Task: estimate the ωB97M-V//ωB97X-D3(BJ) result for gaseous AlH(NMe2) (name: (dimethylamido)hydridoaluminium).
Answer: Al 3p component of the MO hosting the attached electron after geometry relaxation of the anion 49 %, Al 3s component of the MO hosting the attached electron after geometry relaxation of the anion 33 %, H 1s component of the MO hosting the attached electron after geometry relaxation of the anion 11 % and root-mean-square radius of the excess electron's orbital at the optimized anion geometry 2.0 Å

Task: estimate the ωB97M-V//ωB97X-D3(BJ) result for gaseous AlH2(nBu) (name: butyldihydridoaluminium).
Answer: Al 3p component of the MO hosting the attached electron after geometry relaxation of the anion 74 %, Al 3s component of the MO hosting the attached electron after geometry relaxation of the anion 11 %, H 1s component of the MO hosting the attached electron after geometry relaxation of the anion 6 %, proportion of the added electron's orbital lying outside the occupied shells of the free atoms at the optimized anion geometry 6 % and root-mean-square radius of the excess electron's orbital at the optimized anion geometry 2.3 Å